{"compound": "amorphous Sb50As17Se33", "method": "r2SCAN with HSE06's shift", "remark": "a learned potential made the glass", "n at 1550 nm": 4.690}
{"compound": "amorphous BC (atomic ratio B:C = 19:81, 2.933 g/cc)", "method": "r2SCAN with HSE06's shift", "remark": "a learned potential made the glass; this method failed a lab check: refractive index", "n at 633 nm": 3.309}
{"compound": "amorphous CaCoZr (atomic ratio Ca:Co:Zr = 44:36:20)", "method": "DFT (r2SCAN)", "remark": "a learned potential made the glass", "density [g/cm3]": 3.603, "average coordination number": 11.8, "bond length (mean) [Å]": 3.244, "E_form [eV per atom]": 0.109}
{"compound": "amorphous Si–B–O–N (32.2 at.% Si, 5.7 at.% B, 40.4 at.% O and 21.7 at.% N)", "method": "r2SCAN+rVV10", "remark": "a learned potential made the glass", "density [g/cm3]": 2.539, "Young's modulus [GPa]": 123, "mean cationic coordination number ⟨CN⟩": 3.85, "bond length (mean) [Å]": 1.642, "E_form [eV per atom]": -2.16}
{"compound": "amorphous Si18.6La14.3Ti2.9O64.3", "method": "r2SCAN+rVV10", "remark": "a learned potential made the glass", "density [g/cm3]": 4.350, "Young's modulus [GPa]": 76.3, "mean cationic coordination number ⟨CN⟩": 5.44, "bond length (mean) [Å]": 2.133, "E_form [eV per atom]": -3.35}
{"compound": "amorphous As30Se50Te20", "method": "r2SCAN with HSE06's shift", "remark": "a learned potential made the glass; this method failed a lab check: Tauc gap, between like materials", "calculated Eg (Tauc) [eV]": 1.14}
{"compound": "amorphous Si53Mg30Al17 oxide", "method": "r2SCAN+rVV10", "remark": "a learned potential made the glass", "density [g/cm3]": 2.669, "Young's modulus [GPa]": 88.4, "mean cationic coordination number ⟨CN⟩": 4.26, "bond length (mean) [Å]": 1.785, "E_form [eV per atom]": -3.01}
{"compound": "amorphous Mg36Si30Al29Ti5 oxide", "method": "a learned potential", "density [g/cm3]": 2.739, "atomic density [atoms/nm³]": 80.19, "mean cationic coordination number": 4.423}